First-principles data

Electron transport in β-YF3-type SmF$_3$ was studied in HSE06, where its 600 K Seebeck coefficient when doped to 1e+18 carriers per cubic centimeter equals -755 uV/K, its 600 K Seebeck coefficient when doped to 1e+19 carriers per cubic centimeter equals -557 uV/K, its 600 K Seebeck coefficient when doped to 1e+20 carriers per cubic centimeter equals -360 uV/K and its 600 K Seebeck coefficient when doped to 1e+21 carriers per cubic centimeter equals -172 uV/K.

Electron transport in BaTaSbO$_6$ in P$\bar{3}$1c, trigonal was studied in r2SCAN + SOC, where its 600 K Seebeck coefficient when doped to 1e+18 carriers per cubic centimeter equals -627 uV/K, its 600 K Seebeck coefficient when doped to 1e+19 carriers per cubic centimeter equals -429 uV/K, its 600 K Seebeck coefficient when doped to 1e+20 carriers per cubic centimeter equals -232 uV/K and its 600 K Seebeck coefficient when doped to 1e+21 carriers per cubic centimeter equals -56 uV/K.

Electron transport in Al$_4$GeS$_7$ in Pmn2$_1$, orthorhombic was studied in HSE06 + SOC, where its 600 K Seebeck coefficient when doped to 1e+18 carriers per cubic centimeter equals -673 uV/K, its 600 K Seebeck coefficient when doped to 1e+19 carriers per cubic centimeter equals -476 uV/K, its 600 K Seebeck coefficient when doped to 1e+20 carriers per cubic centimeter equals -283 uV/K and its 600 K Seebeck coefficient when doped to 1e+21 carriers per cubic centimeter equals -116 uV/K.

Within r2SCAN + SOC, electron transport in BaGaGeH in P3m1, trigonal (remark: The undoped crystal's own electrons and holes change the coefficient by 10 μV/K or more up to 10¹⁸ per cm³ at 900 K, and the second set's often at heavier doping and lower temperature too. Those values hang on the gap, and on giving electrons and holes the same relaxation time. r2SCAN usually makes a gap too narrow. HSE06 gives these bands a gap of 0.81 eV) is found to have a 600 K Seebeck coefficient when doped to 1e+18 carriers per cubic centimeter of -356 uV/K, a 600 K Seebeck coefficient when doped to 1e+19 carriers per cubic centimeter of -226 uV/K and a 600 K Seebeck coefficient when doped to 1e+20 carriers per cubic centimeter of -160 uV/K.

Electron transport in Ag$_2$S in Cmcm, orthorhombic was studied in r2SCAN + SOC, where its 600 K Seebeck coefficient when doped to 1e+18 carriers per cubic centimeter equals -486 uV/K, its 600 K Seebeck coefficient when doped to 1e+19 carriers per cubic centimeter equals -290 uV/K, its 600 K Seebeck coefficient when doped to 1e+20 carriers per cubic centimeter equals -128 uV/K and its 600 K Seebeck coefficient when doped to 1e+21 carriers per cubic centimeter equals -75 uV/K.

Electrons in Zr2TeS3 in C2/m was studied in r2SCAN + SOC (remark: The undoped crystal's own electrons and holes change the coefficient by 10 μV/K or more up to 10¹⁹ per cm³ at 300 K, up to 10²⁰ at 600 K and up to 10²¹ at 900 K, and the second set's often at heavier doping and lower temperature too. Those values, of which some even have their sign reversed, hang on the gap, and on giving electrons and holes the same relaxation time. r2SCAN usually makes a gap too narrow. HSE06 gives these bands a gap of 0.39 eV), where its 600 K Seebeck coefficient when doped to 1e+18 carriers per cubic centimeter equals 82 uV/K, its 600 K Seebeck coefficient when doped to 1e+19 carriers per cubic centimeter equals 61 uV/K, its 600 K Seebeck coefficient when doped to 1e+20 carriers per cubic centimeter equals -138 uV/K and its 600 K Seebeck coefficient when doped to 1e+21 carriers per cubic centimeter equals -127 uV/K.

Electron transport in GaAsO$_4$ in C222$_1$, orthorhombic was studied in r2SCAN + SOC, where its 600 K Seebeck coefficient when doped to 1e+18 carriers per cubic centimeter equals -485 uV/K, its 600 K Seebeck coefficient when doped to 1e+19 carriers per cubic centimeter equals -290 uV/K and its 600 K Seebeck coefficient when doped to 1e+20 carriers per cubic centimeter equals -118 uV/K.

Within r2SCAN + SOC, holes in Rb2SeCl6 in Fm-3m is found to have a 600 K Seebeck coefficient when doped to 1e+18 carriers per cubic centimeter of 765 uV/K, a 600 K Seebeck coefficient when doped to 1e+19 carriers per cubic centimeter of 566 uV/K, a 600 K Seebeck coefficient when doped to 1e+20 carriers per cubic centimeter of 367 uV/K and a 600 K Seebeck coefficient when doped to 1e+21 carriers per cubic centimeter of 163 uV/K.

Within HSE06 + SOC, electrons in K2UO4 in I4/mmm is found to have a 600 K Seebeck coefficient when doped to 1e+18 carriers per cubic centimeter of -695 uV/K, a 600 K Seebeck coefficient when doped to 1e+19 carriers per cubic centimeter of -497 uV/K, a 600 K Seebeck coefficient when doped to 1e+20 carriers per cubic centimeter of -300 uV/K and a 600 K Seebeck coefficient when doped to 1e+21 carriers per cubic centimeter of -125 uV/K.

Electrons in Tm2O2S in P-3m1 was studied in HSE06, where its 600 K Seebeck coefficient when doped to 1e+18 carriers per cubic centimeter equals -612 uV/K, its 600 K Seebeck coefficient when doped to 1e+19 carriers per cubic centimeter equals -414 uV/K, its 600 K Seebeck coefficient when doped to 1e+20 carriers per cubic centimeter equals -223 uV/K and its 600 K Seebeck coefficient when doped to 1e+21 carriers per cubic centimeter equals -78 uV/K.

Within HSE06, p-type transport in Bi$_2$(SeO$_3$)$_3$ in P2$_1$/c, monoclinic (remark: The holes are so heavy that they may hop rather than move in bands, which the calculation assumes) is found to have a 600 K Seebeck coefficient when doped to 1e+18 carriers per cubic centimeter of 749 uV/K, a 600 K Seebeck coefficient when doped to 1e+19 carriers per cubic centimeter of 551 uV/K, a 600 K Seebeck coefficient when doped to 1e+20 carriers per cubic centimeter of 352 uV/K and a 600 K Seebeck coefficient when doped to 1e+21 carriers per cubic centimeter of 153 uV/K.

Holes in TiPtSi in F-43m was studied in r2SCAN + SOC (remark: The undoped crystal's own electrons and holes change the coefficient by 10 μV/K or more up to 10¹⁹ per cm³ at 900 K, and the second set's often at heavier doping and lower temperature too. Those values hang on the gap, and on giving electrons and holes the same relaxation time. HSE06 gives these bands a gap of 1.55 eV), where its 600 K Seebeck coefficient when doped to 1e+18 carriers per cubic centimeter equals 706 uV/K, its 600 K Seebeck coefficient when doped to 1e+19 carriers per cubic centimeter equals 510 uV/K, its 600 K Seebeck coefficient when doped to 1e+20 carriers per cubic centimeter equals 314 uV/K and its 600 K Seebeck coefficient when doped to 1e+21 carriers per cubic centimeter equals 141 uV/K.

Within r2SCAN + SOC, electron transport in ZrBeSi in P6$_3$/mmc, hexagonal (remark: The undoped crystal's own electrons and holes change the coefficient by 10 μV/K or more up to 10²¹ per cm³ at 300 K, up to 10²¹ at 600 K and up to 10²¹ at 900 K, and the second set's often at heavier doping and lower temperature too. Those values hang on the overlap, and on giving electrons and holes the same relaxation time. HSE06 gives these bands no gap) is found to have a 600 K Seebeck coefficient when doped to 1e+18 carriers per cubic centimeter of -15 uV/K, a 600 K Seebeck coefficient when doped to 1e+19 carriers per cubic centimeter of -15 uV/K, a 600 K Seebeck coefficient when doped to 1e+20 carriers per cubic centimeter of -20 uV/K and a 600 K Seebeck coefficient when doped to 1e+21 carriers per cubic centimeter of -43 uV/K.

Within HSE06 + SOC, electron transport in SrCa$_3$Ge$_2$ in Pmc2$_1$, orthorhombic is found to have a 600 K Seebeck coefficient when doped to 1e+18 carriers per cubic centimeter of -462 uV/K, a 600 K Seebeck coefficient when doped to 1e+19 carriers per cubic centimeter of -271 uV/K, a 600 K Seebeck coefficient when doped to 1e+20 carriers per cubic centimeter of -134 uV/K and a 600 K Seebeck coefficient when doped to 1e+21 carriers per cubic centimeter of -77 uV/K.

Within r2SCAN + SOC, electrons in Ba3(PO4)2 in R-3m is found to have a 600 K Seebeck coefficient when doped to 1e+18 carriers per cubic centimeter of -704 uV/K, a 600 K Seebeck coefficient when doped to 1e+19 carriers per cubic centimeter of -506 uV/K, a 600 K Seebeck coefficient when doped to 1e+20 carriers per cubic centimeter of -309 uV/K and a 600 K Seebeck coefficient when doped to 1e+21 carriers per cubic centimeter of -128 uV/K.

P-type transport in Sr$_3$LaTa$_3$O$_{12}$ in R3m, rhombohedral was studied in r2SCAN + SOC, where its 600 K Seebeck coefficient when doped to 1e+18 carriers per cubic centimeter equals 804 uV/K, its 600 K Seebeck coefficient when doped to 1e+19 carriers per cubic centimeter equals 606 uV/K, its 600 K Seebeck coefficient when doped to 1e+20 carriers per cubic centimeter equals 408 uV/K and its 600 K Seebeck coefficient when doped to 1e+21 carriers per cubic centimeter equals 216 uV/K.

Electrons in Ba(OH)Cl in Pnma was studied in r2SCAN + SOC, where its 600 K Seebeck coefficient when doped to 1e+18 carriers per cubic centimeter equals -515 uV/K, its 600 K Seebeck coefficient when doped to 1e+19 carriers per cubic centimeter equals -319 uV/K, its 600 K Seebeck coefficient when doped to 1e+20 carriers per cubic centimeter equals -141 uV/K and its 600 K Seebeck coefficient when doped to 1e+21 carriers per cubic centimeter equals -76 uV/K.

P-type transport in Sn$_2$TeSe$_6$ in C2/m, monoclinic was studied in r2SCAN + SOC (remark: The undoped crystal's own electrons and holes change the coefficient by 10 μV/K or more up to 10¹⁹ per cm³ at 600 K and up to 10²⁰ at 900 K, and the second set's often at heavier doping and lower temperature too. Those values, of which some even have their sign reversed, hang on the gap, and on giving electrons and holes the same relaxation time. r2SCAN usually makes a gap too narrow. HSE06 gives these bands a gap of 0.58 eV), where its 600 K Seebeck coefficient when doped to 1e+18 carriers per cubic centimeter equals -14 uV/K, its 600 K Seebeck coefficient when doped to 1e+19 carriers per cubic centimeter equals 296 uV/K, its 600 K Seebeck coefficient when doped to 1e+20 carriers per cubic centimeter equals 220 uV/K and its 600 K Seebeck coefficient when doped to 1e+21 carriers per cubic centimeter equals 64 uV/K.

Within HSE06 + SOC, p-type transport in SrAg$_2$V$_4$O$_{12}$ in P4/nbm, tetragonal (remark: The holes are so heavy that they may hop rather than move in bands, which the calculation assumes) is found to have a 600 K Seebeck coefficient when doped to 1e+18 carriers per cubic centimeter of 780 uV/K, a 600 K Seebeck coefficient when doped to 1e+19 carriers per cubic centimeter of 582 uV/K, a 600 K Seebeck coefficient when doped to 1e+20 carriers per cubic centimeter of 383 uV/K and a 600 K Seebeck coefficient when doped to 1e+21 carriers per cubic centimeter of 184 uV/K.

Electron transport in HfO$_2$ in Pbca, orthorhombic was studied in r2SCAN + SOC, where its 600 K Seebeck coefficient when doped to 1e+18 carriers per cubic centimeter equals -656 uV/K, its 600 K Seebeck coefficient when doped to 1e+19 carriers per cubic centimeter equals -459 uV/K, its 600 K Seebeck coefficient when doped to 1e+20 carriers per cubic centimeter equals -266 uV/K and its 600 K Seebeck coefficient when doped to 1e+21 carriers per cubic centimeter equals -110 uV/K.

Electrons in Ta3S5 in P1 was studied in r2SCAN + SOC (remark: The undoped crystal's own electrons and holes change the coefficient by 10 μV/K or more up to 10²⁰ per cm³ at 300 K, up to 10²¹ at 600 K and up to 10²¹ at 900 K, and the second set's often at heavier doping and lower temperature too. Those values, of which some even have their sign reversed, hang on the overlap, and on giving electrons and holes the same relaxation time. r2SCAN can close a real gap. HSE06 gives these bands no gap), where its 600 K Seebeck coefficient when doped to 1e+18 carriers per cubic centimeter equals 22 uV/K, its 600 K Seebeck coefficient when doped to 1e+19 carriers per cubic centimeter equals 18 uV/K, its 600 K Seebeck coefficient when doped to 1e+20 carriers per cubic centimeter equals -18 uV/K and its 600 K Seebeck coefficient when doped to 1e+21 carriers per cubic centimeter equals -59 uV/K.

Within r2SCAN + SOC, electron transport in CaO$_2$ in Immm, orthorhombic is found to have a 600 K Seebeck coefficient when doped to 1e+18 carriers per cubic centimeter of -670 uV/K, a 600 K Seebeck coefficient when doped to 1e+19 carriers per cubic centimeter of -472 uV/K, a 600 K Seebeck coefficient when doped to 1e+20 carriers per cubic centimeter of -278 uV/K and a 600 K Seebeck coefficient when doped to 1e+21 carriers per cubic centimeter of -112 uV/K.

Holes in PtSe4 in P21/c was studied in r2SCAN + SOC (remark: The undoped crystal's own electrons and holes change the coefficient by 10 μV/K or more up to 10²¹ per cm³ at 300 K, up to 10²¹ at 600 K and up to 10²¹ at 900 K, and the second set's often at heavier doping and lower temperature too. Those values, of which some even have their sign reversed, hang on the overlap, and on giving electrons and holes the same relaxation time. r2SCAN can close a real gap. HSE06 gives these bands no gap), where its 600 K Seebeck coefficient when doped to 1e+18 carriers per cubic centimeter equals -15 uV/K, its 600 K Seebeck coefficient when doped to 1e+19 carriers per cubic centimeter equals -15 uV/K, its 600 K Seebeck coefficient when doped to 1e+20 carriers per cubic centimeter equals -12 uV/K and its 600 K Seebeck coefficient when doped to 1e+21 carriers per cubic centimeter equals 19 uV/K.

P-type transport in HfGa$_2$ in I4$_1$/amd, tetragonal was studied in HSE06 + SOC, where its 600 K Seebeck coefficient when doped to 1e+18 carriers per cubic centimeter equals 7 uV/K, its 600 K Seebeck coefficient when doped to 1e+19 carriers per cubic centimeter equals 7 uV/K, its 600 K Seebeck coefficient when doped to 1e+20 carriers per cubic centimeter equals 7 uV/K and its 600 K Seebeck coefficient when doped to 1e+21 carriers per cubic centimeter equals 6 uV/K.

Within r2SCAN + SOC, electron transport in GeB$_3$ in Imma, orthorhombic is found to have a 600 K Seebeck coefficient when doped to 1e+18 carriers per cubic centimeter of -621 uV/K, a 600 K Seebeck coefficient when doped to 1e+19 carriers per cubic centimeter of -423 uV/K, a 600 K Seebeck coefficient when doped to 1e+20 carriers per cubic centimeter of -228 uV/K and a 600 K Seebeck coefficient when doped to 1e+21 carriers per cubic centimeter of -61 uV/K.

Within HSE06 + SOC, holes in Sr5Te4S in I4/mmm is found to have a 600 K Seebeck coefficient when doped to 1e+18 carriers per cubic centimeter of 509 uV/K, a 600 K Seebeck coefficient when doped to 1e+19 carriers per cubic centimeter of 314 uV/K, a 600 K Seebeck coefficient when doped to 1e+20 carriers per cubic centimeter of 146 uV/K and a 600 K Seebeck coefficient when doped to 1e+21 carriers per cubic centimeter of 51 uV/K.

Within r2SCAN + SOC, p-type transport in BaAgF$_5$ in P$\bar{1}$, triclinic (remark: The undoped crystal's own electrons and holes change the coefficient by 10 μV/K or more up to 10¹⁸ per cm³ at 900 K, and the second set's often at heavier doping and lower temperature too. Those values hang on the gap, and on giving electrons and holes the same relaxation time. r2SCAN usually makes a gap too narrow. HSE06 gives these bands a gap of 2.98 eV) is found to have a 600 K Seebeck coefficient when doped to 1e+18 carriers per cubic centimeter of 780 uV/K, a 600 K Seebeck coefficient when doped to 1e+19 carriers per cubic centimeter of 582 uV/K, a 600 K Seebeck coefficient when doped to 1e+20 carriers per cubic centimeter of 383 uV/K and a 600 K Seebeck coefficient when doped to 1e+21 carriers per cubic centimeter of 180 uV/K.

Within HSE06 + SOC, electron transport in Sr$_5$Mo$_2$N$_7$ in P$\bar{1}$, triclinic is found to have a 600 K Seebeck coefficient when doped to 1e+18 carriers per cubic centimeter of -697 uV/K, a 600 K Seebeck coefficient when doped to 1e+19 carriers per cubic centimeter of -498 uV/K, a 600 K Seebeck coefficient when doped to 1e+20 carriers per cubic centimeter of -302 uV/K and a 600 K Seebeck coefficient when doped to 1e+21 carriers per cubic centimeter of -118 uV/K.

Within r2SCAN + SOC, p-type transport in Ge$_5$SeS$_4$ in C2/m, monoclinic (remark: The undoped crystal's own electrons and holes change the coefficient by 10 μV/K or more up to 10¹⁸ per cm³ at 300 K, up to 10¹⁹ at 600 K and up to 10¹⁹ at 900 K, and the second set's often at heavier doping and lower temperature too. Those values hang on the gap, and on giving electrons and holes the same relaxation time. r2SCAN usually makes a gap too narrow. HSE06 gives these bands a gap of 0.14 eV) is found to have a 600 K Seebeck coefficient when doped to 1e+18 carriers per cubic centimeter of 52 uV/K, a 600 K Seebeck coefficient when doped to 1e+19 carriers per cubic centimeter of 105 uV/K and a 600 K Seebeck coefficient when doped to 1e+20 carriers per cubic centimeter of 78 uV/K.

Electron transport in BeAlB in F$\bar{4}$3m, cubic was studied in r2SCAN + SOC (remark: The undoped crystal's own electrons and holes change the coefficient by 10 μV/K or more up to 10¹⁹ per cm³ at 300 K, up to 10²⁰ at 600 K and up to 10²⁰ at 900 K, and the second set's often at heavier doping and lower temperature too. Those values, of which some even have their sign reversed, hang on the gap, and on giving electrons and holes the same relaxation time. r2SCAN can close a real gap. HSE06 gives these bands a gap of 0.24 eV), where its 600 K Seebeck coefficient when doped to 1e+18 carriers per cubic centimeter equals 19 uV/K, its 600 K Seebeck coefficient when doped to 1e+19 carriers per cubic centimeter equals 5 uV/K, its 600 K Seebeck coefficient when doped to 1e+20 carriers per cubic centimeter equals -88 uV/K and its 600 K Seebeck coefficient when doped to 1e+21 carriers per cubic centimeter equals -48 uV/K.

P-type transport in GeNb$_2$O$_6$ in Cc, monoclinic was studied in HSE06 + SOC, where its 600 K Seebeck coefficient when doped to 1e+18 carriers per cubic centimeter equals 690 uV/K, its 600 K Seebeck coefficient when doped to 1e+19 carriers per cubic centimeter equals 492 uV/K, its 600 K Seebeck coefficient when doped to 1e+20 carriers per cubic centimeter equals 295 uV/K and its 600 K Seebeck coefficient when doped to 1e+21 carriers per cubic centimeter equals 113 uV/K.

Within r2SCAN + SOC, p-type transport in YInSe$_2$ in R$\bar{3}$m, rhombohedral (remark: The undoped crystal's own electrons and holes change the coefficient by 10 μV/K or more up to 10¹⁸ per cm³ at 900 K, and the second set's often at heavier doping and lower temperature too. Those values hang on the gap, and on giving electrons and holes the same relaxation time. r2SCAN usually makes a gap too narrow. HSE06 gives these bands a gap of 1.15 eV) is found to have a 600 K Seebeck coefficient when doped to 1e+18 carriers per cubic centimeter of 410 uV/K, a 600 K Seebeck coefficient when doped to 1e+19 carriers per cubic centimeter of 220 uV/K and a 600 K Seebeck coefficient when doped to 1e+20 carriers per cubic centimeter of 77 uV/K.